Computed values

[DFT (r2SCAN)] a-InGaZnO₄, O atom (bonded to 2 In, 1 Ga and 1 Zn; 3.86 Å from the defect) at an O vacancy holding two H (charge +2; as one H on metal and a hydroxyl; the missing O was bonded to 1 In, 1 Ga and 1 Zn; nearest metals Ga at 1.8 Å, In at 2.4 Å, Zn at 2.5 Å, Zn at 3.0 Å and Ga at 3.6 Å) (remark: not checked against measurements; a learned potential made the glass; without the cell's charged background, about 0.2 eV higher per unit of positive charge; with the core hole its sign may differ): O 1s BE shift (initial state only) vs. mean O BE of the defect-free film = -0.03 eV, defect-induced initial-state shift in the O 1s binding energy of the same atom = 0.06 eV